Calculated properties

GGA-PBE gives a free-standing 2D crystal of Hf2SSe3 an ionization potential (IP) of 5.69 eV.

HSE06@PBE predicts that a free-standing 2D crystal of Hf3S4Se2 (in-plane ε_xx = ε_yy = +0.75%) has an ionization potential (IP) of 6.52 eV.

GGA-PBEsol gives a free-standing 2D crystal of MoO3 (in-plane ε_xx = ε_yy = +2.4%) an ionization potential (IP) of 8.61 eV.

GGA-PBE predicts that a free-standing 2D crystal of WMoS4 (uniaxial strain ε_yy = +1%, y in-plane and ⊥ shortest lattice vector) has an ionization potential (IP) of 5.83 eV.